Calculated properties

At the r2SCAN+rVV10 level, a surface Si atom (bonded to 4 Ni and Si, and to C and Co of the adsorbate; 0.1 Å above the adsorbate-free surface's top heavy atom) beside intact adsorbed CoCp(CO)2 on clean (010)-oriented NiSi surface (Pnma convention, b shorter than a and c) (coverage 0.89 per nm²) (remark: the thin slab distorts; the surface is metastable, as it has a lower form; partly dissociated, with a bond stretched by over 18%; a bond of the surface opens) shows a smallest bonded Si–Ni distance of 2.32 Å, a maximum Si–Ni bond length of 2.37 Å, an internuclear distance of the silicon-silicon bond of 2.52 Å, a substrate–adsorbate bond distance d(Si–C) of 1.98 Å and a substrate–adsorbate bond distance d(Si–Co) of 2.44 Å.